First-principles data

When Nb on Zr's site next to Sc on Zr's site in monoclinic ZrO2 [P21/c] (charge -1, spin 1/2, about C1 symmetry) is calculated with HSE06, the total net spin on niobium atoms is 0.77 electrons, the total net spin on oxygen atoms is 0.18 electrons, the total net spin on scandium atoms is 0.00 electrons and the total net spin on zirconium atoms is 0.04 electrons.
When Nb on Sn's site next to a vacancy of Sn in rutile SnO2 [P42/mnm] (charge -2, spin 1/2, about C1 symmetry) is calculated with r²SCAN on HSE06 geometries, the total net spin on niobium atoms is 0.00 electrons, the total net spin on oxygen atoms is 1.02 electrons and the total net spin on tin atoms is -0.02 electrons.